First-principles data

KF (Fm-3m), +2.4% biaxial strain in the (001) plane by PBE0@PBE → computed smallest direct gap 8.930 eV; vs experimental value: unstrained KF (rock salt, Fm-3m): band gap 10.8 eV (mostly low-temperature values)
wurtzite aluminum phosphide by r2SCAN0 → computed smallest direct gap 4.214 eV; vs experimental value: AlP (F-43m): smallest direct gap 3.6 eV (298 K)